DFT results

crystal, symmetry, case, functional, result
3C-GaP, -, "chromium-for-gallium substitution (Cr_Ga), S = 3/2 center, net charge 0, symmetry ~C3v", DFT-HSE06, total chromium spin population 3.31 electrons; total gallium spin population 0.10 electrons; total phosphorus spin population -0.41 electrons
hexagonal La2O3, P-3m1, "Cr on La's site, charge +1, spin 1, about C3v symmetry", DD-PBE0 on HSE06 geometries, total chromium spin population 1.88 electrons; total lanthanum spin population 0.01 electrons; total oxygen spin population 0.10 electrons